Formula; Case; Functional; Remark; Result
gaseous Fe(O2CH)2⁻; quartet, rearranged, anion of: bis(formato)iron; ωB97X-D3(BJ); -; shortest Fe-O distance 1.903 Å
gaseous Fe(O2CH); name: (formato)iron; ωB97X-D3(BJ); a ground state's spin is unsure; "shortest Fe-O distance (center to ligand) 2.095 Å; longest Fe-O distance (center to ligand) 2.100 Å; O-Fe-O angle 63 degrees"